Computed values

Within LAK on r²SCAN geometries, GaN (P63mc) with O on 1.39% of the N sites (6.1×10²⁰ cm⁻³) (periodic array of neutral dopants, at the undoped r2SCAN lattice, no spin-orbit coupling) (remark: the same calculation in HSE06 missed its lab check) is found to have a calculated change in the band gap (undoped host with as many electrons in jellium) of -0.010 eV, a rise of the absorption edge (undoped host with as many electrons in jellium) of 1.041 eV, an optical effective mass (undoped host with as many electrons in jellium) of 0.373 m_e and a unscreened plasma energy (undoped host with as many electrons in jellium) of 1.50 eV. F-43m InAs containing 2.8×10²⁰ cm⁻³ of Sn_In defects (1.56% of In sites) (periodic array of neutral dopants, at the undoped r2SCAN+rVV10 lattice, no spin-orbit coupling) was studied in TASK on r²SCAN geometries (remark: the same calculation in HSE06 missed its lab check), where its calculated change in the band gap (undoped host with as many electrons in jellium) equals -0.011 eV. 4H-SiC (P63mc) with B on 2.08% of the C sites (1.0×10²¹ cm⁻³) (periodic array of neutral dopants, site beside 4 Si (quasi-cubic), at the undoped r2SCAN lattice, site symmetry 3m, no spin-orbit coupling) was studied in r²SCAN (remark: the same calculation in HSE06 missed its lab check; another form is close in energy, and other methods may prefer it), where its calculated change in the band gap (undoped host with as many holes in jellium) equals 0.025 eV, its optical effective mass (undoped host with as many holes in jellium) equals 1.08 m_e and its unscreened plasma energy (undoped host with as many holes in jellium) equals 1.13 eV. the F-43m phase of SiGe with Sb-for-Ge substitution at 6.25% of the Ge positions (doping level 1.5×10²¹ cm⁻³) (ordered alloy, periodic array of neutral dopants, at the undoped r2SCAN lattice, no spin-orbit coupling) was studied in LAK on r²SCAN geometries (remark: the same calculation in HSE06 missed its lab check), where its calculated change in the band gap (undoped host with as many electrons in jellium) equals -0.008 eV. GaN (P63mc) with Se on 2.08% of the N sites (9.2×10²⁰ cm⁻³) (periodic array of neutral dopants, at the undoped r2SCAN lattice, no spin-orbit coupling) was studied in LAK on r²SCAN geometries (remark: the same calculation in HSE06 missed its lab check), where its calculated change in the band gap (undoped host with as many electrons in jellium) equals -0.016 eV, its rise of the absorption edge (undoped host with as many electrons in jellium) equals 1.277 eV, its optical effective mass (undoped host with as many electrons in jellium) equals 0.419 m_e and its unscreened plasma energy (undoped host with as many electrons in jellium) equals 1.74 eV. Within LAK on r²SCAN+rVV10 geometries, 2H-MoSe2 (P63/mmc) with P on 1.56% of the Se sites (5.0×10²⁰ cm⁻³) (bulk layered crystal, periodic array of neutral dopants, at the undoped r2SCAN+rVV10 lattice, no spin-orbit coupling) (remark: the same calculation in HSE06 missed its lab check) is found to have a calculated change in the band gap (undoped host with as many holes in jellium) of 0.002 eV. the P63mc phase of ZnO incorporating 2.6×10²¹ Br atoms per cm³ in place of 6.25% of its O atoms (periodic array of neutral dopants, at the undoped r2SCAN lattice, no spin-orbit coupling) was studied in TASK on r²SCAN geometries (remark: the same calculation in HSE06 missed its lab check), where its calculated change in the band gap (undoped host with as many electrons in jellium) equals -0.145 eV, its rise of the absorption edge (undoped host with as many electrons in jellium) equals 1.833 eV, its optical effective mass (undoped host with as many electrons in jellium) equals 0.556 m_e and its unscreened plasma energy (undoped host with as many electrons in jellium) equals 2.56 eV. Within HSE06 on r²SCAN geometries, P-4m2 Si₃Ge doped with 1.5×10²¹ cm⁻³ Sb (12.5% of the Ge sites) (ordered alloy, periodic array of neutral dopants, at the undoped r2SCAN lattice, no spin-orbit coupling) (remark: this method missed its lab check) is found to have a calculated change in the band gap (undoped host with as many electrons in jellium) of -0.058 eV. Within LAK on r²SCAN+rVV10 geometries, 2H-phase WS₂ (P63/mmc) with 2% Ta-for-W substitution (dopant concentration 3.7×10²⁰ cm⁻³) (bulk layered crystal, periodic array of neutral dopants, at the undoped r2SCAN+rVV10 lattice, no spin-orbit coupling) (remark: the same calculation in HSE06 missed its lab check) is found to have a calculated change in the band gap (undoped host with as many holes in jellium) of 0.002 eV, an optical effective mass (undoped host with as many holes in jellium) of 0.693 m_e and a unscreened plasma energy (undoped host with as many holes in jellium) of 0.856 eV. Si (Fd-3m) substitutionally doped with 1.5×10²¹ cm⁻³ Bi (3.12 at.%) (periodic array of neutral dopants, at the undoped r2SCAN lattice, no spin-orbit coupling) was studied in TASK on r²SCAN geometries (remark: the same calculation in HSE06 missed its lab check), where its calculated change in the band gap (undoped host with as many electrons in jellium) equals -0.034 eV, its optical effective mass (undoped host with as many electrons in jellium) equals 0.357 m_e and its unscreened plasma energy (undoped host with as many electrons in jellium) equals 2.45 eV. 2H-WS₂ (space group P63/mmc) doped with 2.3×10²¹ cm⁻³ niobium occupying 12.5% of the tungsten sites (bulk layered crystal, periodic array of neutral dopants, at the undoped r2SCAN+rVV10 lattice, no spin-orbit coupling) was studied in LAK on r²SCAN+rVV10 geometries (remark: the same calculation in HSE06 missed its lab check), where its calculated change in the band gap (undoped host with as many holes in jellium) equals 0.006 eV, its optical effective mass (undoped host with as many holes in jellium) equals 0.857 m_e and its unscreened plasma energy (undoped host with as many holes in jellium) equals 1.92 eV. 3C-SiC (F-43m) at a substitutional Te doping level of 7.6×10²⁰/cm³ (1.56% of Si sites) (periodic array of neutral dopants, at the undoped r2SCAN lattice, no spin-orbit coupling) was studied in LAK on r²SCAN geometries (remark: the same calculation in HSE06 missed its lab check), where its calculated change in the band gap (undoped host with as many electrons in jellium) equals -0.051 eV, its optical effective mass (undoped host with as many electrons in jellium) equals 0.377 m_e and its unscreened plasma energy (undoped host with as many electrons in jellium) equals 2.35 eV.